The recoil ejection of S from the surface of molybdenum (100) (clean starting surface, added sulfur coverage 7.6 nm⁻²) (kick along the outward normal to the S atom, which has 5 S-Mo bonds to the surface and is outermost, 0.79 nm² cell at 0 K, one trajectory after a recoil of 5.938 eV) was studied in r2SCAN molecular dynamics, where its pull-back force on S at 9 fs equals 2.65 eV/Å, its pull-back force on S at 19.42 fs equals 3.24 eV/Å, its pull-back force on S at 32.62 fs equals 2.70 eV/Å, its pull-back force on S at 47.56 fs equals 1.36 eV/Å, its pull-back force on S at 71.45 fs equals 0.59 eV/Å and its pull-back force on S at 101.17 fs equals 0.25 eV/Å.